TiN(111) capped with a complete F layer in place of the next N layer, reaction F* + MoO2Cl2 → MoO2FCl2* (bound by one of its O in the place of that F), 0.93 nm² surface unit cell; r2SCAN+rVV10 (remark: the saddle may be that of another motion); d$_{TS}$(Mo–F) of the bond formed in the reaction: 2.09 Å; d$_{TS}$(O–Ti) of the bond formed in the reaction: 1.99 Å; F-Ti interatomic distance at the TS geometry (min. of 3 bonds broken in the reaction): 2.01 Å; longest fluorine–titanium distance in the transition state among the 3 such bonds broken in the reaction: 3.16 Å; lower limit of the transition-state imaginary frequency: 60 cm-1; zero-point energy correction to the transition-state energy relative to the separated reactants: 0.02 eV